We ran hybrid DFT (HSE06) on a complex of a Be dopant on a Ga site and a vacancy on the N sublattice in wurtzite gallium nitride (net spin 0 μB at charge +2 and 1 μB at charge +1) (remark: one charge is never the lowest (negative U); such energies were too low in their lab check) and found that its Eem for electron capture at q = +2 (vertical, if radiative) is 1.03 eV, its vertical electron photoionization energy of the defect in charge state +1 is 3.03 eV, its Eem^vert (h⁺ capture, initial q = +1) is 0.18 eV and its vertical optical ionization energy, hole to the valence band, initial charge state +2 is 2.18 eV.